First-principles data

[PBEsol+SOC] tetragonal FeRhPd (110) surface (#129), t_film = 3.8 Å: work function Φ = 4.92 eV
[DFT-PBEsol] hexagonal ScCu3Ga2 (#194) (remark: without LO-TO splitting): highest-frequency Γ mode without LO–TO splitting = 237 1/cm
[DFT-PBEsol] Cu6Ag4ZnCd (Amm2) (remark: doubtful: the cell and its end members may not have kept one structure): mixing enthalpy with respect to Cmmm Cu3Ag2Zn and Cmmm Cu3Ag2Cd = 5.805 meV per atom
[DFT-r2SCAN] YSiTe3, neutral missing yttrium atom in a sheet, periodic cell with 40 atoms: work function Φ = 5.87 eV
[DD-RSH-CAM] trigonal K3Ta2BiO9 (#164): computed largest spacing between adjacent energy levels near the Fermi level = 3.754 eV, computed HOMO-LUMO gap = 3.754 eV
[DFT-r2SCAN] orthorhombic PtCuPS2 (#36), neutral missing sulfur atom (next to 2 Cu and 2 Pt), periodic cell with 30 atoms: computed HOMO-LUMO gap = 0.043 eV
[DFT-r2SCAN] orthorhombic Ga2Al5BAs8 (#42), neutral missing gallium atom, 32-atom cell, μi = μi(pure element) (remark: doubtful): formation energy E_f = 3.77 eV
[DFT-HSE06] Rh2Ir5Pt (C222): enthalpy of formation = 0.00 eV/atom
[DFT-HSE06] ThPt2B2C (I4/mmm), (100) surface, 7.6 Å film: computed bandgap = 0.00 eV; vs experiment: bulk ThPt2B2C (LuNi2B2C type, I4/mmm): band gap 0 eV (a metal, no gap)
[HISS] tetragonal Pb3Sn2S4Se (110) surface (#107), t_film = 11.7 Å: IP = 4.30 eV
[DFT-PBEsol] orthorhombic Ag5Cu4 (010) surface (#69), t_film = 6.1 Å: computed bandgap = 0.00 eV
[DFT-PBEsol] monoclinic ZrSnS2Se2 (#8), neutral tin on the zirconium site (site 2 of 2), 24-atom cell, μi = μi(pure element): formation energy E_f = 3.13 eV
[DFT-r2SCAN] tetragonal RbSrCl2Br (101) surface (#127), t_film = 4.7 Å: EA = 2.10 eV
[DFT-r2SCAN] C15 NbCo2 (#227), lead-for-cobalt substitution, substituted fraction x = 1/16: DOS near EF (about ±0.4 eV) = 1.361 states/eV per atom
[TM] half-Heusler HfRuSb (110) surface, t_film = 4.4 Å: DOS near EF (about ±0.2 eV) = 1.153 states/eV per atom
[MACE-MPA-0 (machine-learned potential)] tetragonal NbNi8 (#139): stiffness matrix element C44 = 119.2 GPa, Poisson's ratio (Hill) = 0.319, polycrystalline longitudinal sound velocity = 6.038 km/s, polycrystalline transverse sound velocity = 3.111 km/s, elastic Debye temperature θD = 457.8 K